Simulation summary

LuScGaN3 (space group I4mm); PET-OMAD-S (machine-learned potential); heat of formation: -1.21 eV per atom
PtNiSi (space group #194); revPBE; heat of formation: -0.45 eV per atom